With transition-state theory on ωB97M-V//r2SCAN+rVV10, we obtain for the etch step (*O)3Si(OH) + HF(g) + NH3(g) → (*O)3SiF + H2O(g) + NH3(g) (HF replacing OH, with NH3 as the proton's relay) on α-cristobalite SiO2(101) with 4.9 single silanols per nm² (1.63 nm² cell) (remark: r2SCAN+rVV10 missed its lab check on barriers; a higher saddle may lie on the way; other bonds change too; the products lie above the transition state; the saddle covers only a later part of the step) a log10 of the surface reaction rate constant in s⁻¹ at 25 °C, from the adsorbed state of -2.8, a log10 of the surface reaction rate constant in s⁻¹ at 250 °C, from the adsorbed state of 4.4 and a log10 of the surface reaction rate constant in s⁻¹ at 600 °C, from the adsorbed state of 8.3.